Computed values

Compound & System & Functional & Remark & Suppression of the phonon thermal conductivity at 300 K [%] & Extra thermal resistivity at T = 300 K [m K/kW] \\
\hline
4H-silicon carbide & $\mathrm{Hf_{C}}$, 4H polytype, C(h) site, neutral, Hf relaxed off-site into an interstitial-vacancy-like configuration, defect concentration 1×10²⁰ cm⁻³, directionally averaged & HSE06 (partly with r²SCAN force constants) + T-matrix and Boltzmann transport & the same calculation in r2SCAN missed its lab check; from a small supercell, whose images affect the defect strongly & 78 & 7.6 \\